Calculated properties

Hf2S2SeTe [Pm] was studied in PET-OMat-S+D3(BJ) (machine-learned potential), where its GH equals 24.92 GPa, its Young's modulus E in the Hill approximation equals 59.93 GPa and its Poisson's ratio νH in the Hill approximation equals 0.203.